DFT results

| compound | symmetry | experiment | method | result |
|---|---|---|---|---|
| Cu4Y4Rb2S9 | C2/m | - | r²SCAN | distance to the next valence band 0.00 eV |
| C7H6AuCl3N2 | Cc | - | HSE | calculated least direct gap 2.84 eV; calculated band gap with spin-orbit coupling 2.66 eV; calculated least direct gap with spin-orbit coupling 2.88 eV |
| Ru5Nb2TaB2 | P4/mbm | - | r²SCAN | unscreened plasma energy of free electrons 2.72 eV; least unscreened plasma energy over polarisations 1.21 eV; interband onset 0.61 eV; sunlight absorbed by an opaque piece 45 %; daylight through a 10 nm film 11 %; width of hyperbolic range 0.34 eV |
| YScCr2B8 | Pmc21 | - | r²SCAN | formation energy -0.7 eV per atom |
| Rh2CeB2C | I4/mmm | - | r²SCAN | field gradient Vzz (C) -2.58 ×10²¹ V/m²; field gradient's asymmetry (C) 0.02 |
| Ga3Rh2Sr2 | C2/m | - | r²SCAN | bulk modulus 74 GPa |
| FeSr2SbO6 | P-1 | - | r²SCAN+U shifted to the HSE06 gap | refractive index at 589 nm (at 13° from c) 2.07; refractive index at 589 nm (at 15° from b) 2.07; refractive index at 589 nm (at 62° from a) 2.09 |
| Zr5Sn3Si | P63/mcm | - | r²SCAN | interband ε2 (3 eV) 13; interband ε2 (5 eV) 11 |
| Sn3Te4 | C2/m | - | HSE | calculated band gap 0.0 eV |
| CoFeSbO6 | P-31c | - | r²SCAN+U shifted to the HSE06 gap | refractive index at 589 nm (across c) 2.98; refractive index at 589 nm (along c) 2.92 |
| AgTbTe2 | P-42_1m | - | r²SCAN+rVV10 | distance to the next valence band 0.13 eV |
| PdK3HS2O6Cl2 | Cmc2_1 | density 2.69 g/cm³ (orthorhombic, single crystal) | r²SCAN | energy above hull 62 meV/atom; cohesive energy 3.91 eV/atom; density 2.74 g/cm³ |